Computed values

TASK on r2SCAN geometries predicts that BAs (F-43m) with Cd on 1.56% of the B sites (5.7×10²⁰ cm⁻³) (periodic array of neutral dopants, at the undoped r2SCAN lattice, no spin-orbit coupling) (remark: not checked against measurements; its carriers are neither clearly free nor bound) has a host-core-aligned shift of the conduction band minimum (CBM) with doping of 0.035 eV, an unfolded weight at the conduction band edge Ec of 97 % and a projection of the CBM state onto Cd of 0.8 %. HSE06 on r2SCAN geometries predicts that diamond (Fd-3m) with Ga on 1.56% of the C sites (2.8×10²¹ cm⁻³) (periodic array of neutral dopants, at the undoped r2SCAN lattice, no spin-orbit coupling) (remark: not checked against measurements; its carriers are neither clearly free nor bound) has a host-core-aligned shift of the conduction band minimum (CBM) with doping of 0.079 eV, an unfolded weight at the conduction band edge Ec of 93 % and a projection of the CBM state onto Ga of 2.9 %. r2SCAN predicts that 3C-SiC (F-43m) containing 3.0×10²¹ cm⁻³ of substitutional Tl_Si (6.25% of the Si sublattice) (periodic array of neutral dopants, at the undoped r2SCAN lattice, no spin-orbit coupling) (remark: not checked against measurements; its carriers are neither clearly free nor bound) has a host-core-aligned shift of the conduction band minimum (CBM) with doping of 0.319 eV, an unfolded weight at the conduction band edge Ec of 87 % and a projection of the CBM state onto Tl of 6.3 %. r2SCAN predicts that 3C-SiC (F-43m) with Zn on 6.25% of the C sites (3.0×10²¹ cm⁻³) (periodic array of neutral dopants, at the undoped r2SCAN lattice, no spin-orbit coupling) (remark: not checked against measurements) has a host-core-aligned shift of the conduction band minimum (CBM) with doping of 0.172 eV, an unfolded weight at the conduction band edge Ec of 91 %, a projection of the CBM state onto Zn of 6.6 % and a conduction band edge spin splitting (minority minus majority) of 0.074 eV.